Calculated properties

Crystal; Space group; Case; Theory; Remark; Result
Ag5F6(010) surface; C2/m, No. 12; 4.9 Å film; PBEsol; -; average DOS within approximately ±0.2 eV of the Fermi level 0.698 states/eV per atom
Ba2SeTe; Pmmn, No. 59; -; PBEsol; -; mean atomic volume 38.4 Å³ per atom
Mg6CoSn2; P-62m, No. 189; Sn_i[0], 27-atom cell, from the pure elements; PET-OMat-S (machine-learned potential); -; formation enthalpy 1.07 eV
YbAl2Ge2; P-3m1, No. 164; V_Yb[0], 30-atom cell; HSE06; doubtful; average DOS within approximately ±0.4 eV of the Fermi level 0.224 states/eV per atom